First-principles data

| formula | symmetry | theory | formation energy [eV/atom] |
|---|---|---|---|
| orthorhombic ordered Hg0.6Zn0.4Se0.4Te0.6 | Imm2, no. 44 | PET-OMat-S (machine-learned potential) | -0.32 |